Calculated properties

Formula	Symmetry	System	Functional	Remark	Result
chlorinated m-HfO₂(-111) with 9.2 Cl/nm²	-	ligand transfer Cl* + SiI(CH3)3 → I* + SiCl(CH3)3, which hands I to a top Hf atom (originally bonded to 4 O and 3 Cl), 1.31 nm² surface cell	RPBE//r2SCAN+rVV10	r2SCAN+rVV10 missed its lab check on barriers; a lower path may exist; includes the strain of a crowded layer	activation energy from the adsorbed state 2.64 eV; relative energy of the transition state, with the separated reactants as zero 2.89 eV
amorphous In-Ga-Zn oxide (In:Ga:Zn = 1:1:2)	-	O atom (bonded to 2 Ga and 1 Zn; 2.91 Å from the defect) at interstitial H (charge -1; as a hydroxyl; nearest metals Zn at 2.4 Å, Zn at 2.5 Å, Zn at 2.5 Å, Ga at 2.5 Å and Zn at 2.9 Å)	r²SCAN	not checked against measurements; a learned potential made the glass; it may ionize in a larger cell; metals trap two of the electrons, and in HSE06 such forms are almost never as stable as charge +1; without the cell's charged background, about 0.2 eV higher per unit of positive charge; with the core hole its sign may differ	initial-state ΔBE(O 1s) vs. the O mean in the defect-free film 0.36 eV; initial-state O 1s core-level shift (CLS) from the same atom's binding energy in the pristine structure 0.04 eV
the reaction SiHCl3* → SiCl3* + H* on Si-terminated tetragonal MoSi2(112) precovered with 1.8 C6H6 per nm²	-	1.65 nm² cell	RPBE//rev-vdW-DF2	only an estimate, as no saddle converged; the clean surface's cell may differ in width	transition-state destabilisation relative to the clean surface, both energies referenced to the gas (positive = less stable) 0.10 eV
argutite (germanium oxide)	-	interstitial platinum (Ptᵢ) diffusion, path: the lowest for long-range travel along one line, charge +2	HSE06	not checked against measurements	migration barrier E_m 1.51 eV; pressure derivative of the migration barrier, dE_m/dP 1.4 Å3; strain derivative of the migration barrier for biaxial strain in the (001) plane (tensile positive) -329 meV/%; strain sensitivity of the diffusion (migration) barrier, ∂E_m/∂ε, uniaxial stress along [100], tension positive -90 meV/%
α-cristobalite SiO₂(101) surface with 4.9 single silanol groups/nm²	-	reaction Ga-O-H* + InMe3 → Ga-O-InMe2* + CH4 (next cycle's ligand exchange; following O-H* + GaMe3 → O-GaMe2* + CH4 and then O-GaMe2* + H2O → O-GaMe(OH)* + CH4 and then O-GaMe(OH)* + H2O → O-Ga(OH)2* + CH4; the grafted Ga is bonded to one O and one OH of the surface), 1.63 nm² supercell	r2SCAN+rVV10	this method missed its lab check on barriers; the reference surface relaxed to a lower form; the starting fragment isn't quite the equation's	activation energy from the adsorbed state 0.39 eV; energy of the activated complex with the isolated reactants taken as zero -0.68 eV; reverse energy barrier from the product state before desorption 1.23 eV
oxygen vacancy near the Al₂O₃/GaN(0001) interface	-	2.9 Å into the amorphous Al2O3 from interface 2, the N face, (000-1), of GaN against Al2O3, total charge +1, reaction: H in the O vacancy → the vacancy + H on a nearby anion	HISS + transition-state theory with a kT/h prefactor	one path at one site in one model; not checked against measurements	log10 of the ZPE-corrected forward rate constant in s⁻¹ at 125 °C -19.5; log10 of the ZPE-corrected forward rate constant in s⁻¹ at 400 °C -6.0
germanium	-	indium at a substitutional site adjacent to nitrogen at a substitutional site, spin-polarized, total moment 0 μB at charge state 0 and 1 μB at charge state -1	HISS	depends on the cell's size; such values missed their lab check	vertical PL energy, conduction band electron captured by the defect at q = 0 0.10 eV; vertical optical ionization energy, electron to the conduction band, initial charge state -1 0.17 eV; vertical emission energy for recombination of a valence band hole with the defect in charge state -1 0.90 eV; optical ionization energy (vertical) for hole detrapping from charge 0 0.96 eV
ordered inverse spinel dizinc stannate	No. 91	yttrium dopant on a tin site	DD-RSH-CAM	-	nearest-neighbour distance d_NN of Y (neighbour: O), charge +1 2.15 Å; Δr(Y) from the lattice site, q = +1 0.24 Å; nearest-neighbour distance d_NN of Y (neighbour: O), charge -1 2.15 Å; Δr(Y) from the lattice site, q = -1 0.09 Å
scandium trialuminide	No. 221	solute Be atoms, Δμ_i ≤ 0 and vacancy E_f ≥ 0 as the only bounds on the rich limits, no limits from other compounds	r²SCAN	this method missed its lab check	equilibrium E_a for Al-vacancy-assisted diffusion from the ground-state site, Al-rich 2.68 eV; Sc-rich equilibrium activation enthalpy of diffusion via V_Al, with its most stable site as the zero of energy 2.02 eV
polar orthorhombic (Pca21) ZrO2 with Mg on 6.25% of the cation sites and Mo on 6.25% of the cation sites	-	stress-free, one quasi-random Zr28Mg2Mo2O64 cell, uniform polarization reversal with oxygen crossing the cation planes, through Pbcm	GGA-PBEsol	not checked against measurements	transition-state energy for polarization switching, relative to the initial polar state 115.7 meV per formula unit; energy of the polarization-reversed state with respect to the starting state, for a fixed dopant arrangement 3.4 meV per formula unit; ferroelectric polarization P_s along c, half of the total reversal 2P_s 68.3 μC cm⁻²
N out-diffusion at the stepped Mo(321) surface	-	initial state: most stable site 2.15–4.3 Å deep, final state: most stable subsurface site down to 2.15 Å, moving atom: the most weakly adsorbed of 6 N per cell (10.8 nm⁻²), others remain adsorbed	r2SCAN+rVV10 + harmonic transition-state theory on rescaled rev-vdW-DF2 geometries and vibrations	not checked against measurements; a whole plane shifted sideways, so it may depend on the slab's size	decimal logarithm of the rate constant k in reciprocal seconds at 200 °C -1.3; decimal logarithm of the rate constant k in reciprocal seconds at 300 °C 1.2; decimal logarithm of the rate constant k in reciprocal seconds at 400 °C 3.0
iridium (100) surface, bare before adsorption, with 6.8 × 10¹⁴ I atoms/cm² adsorbed	-	1.18 nm² surface cell	RPBE//r2SCAN+rVV10	r2SCAN+rVV10 missed its lab check on level shifts	electron work function 4.32 eV; change in work function from the unmodified surface -1.08 eV